Calculated properties

[WC] Y2ScAg3O6 (space group C2/m) (remark: doubtful: it includes the strain energy of another functional's geometry): energy of formation = -2.31 eV per atom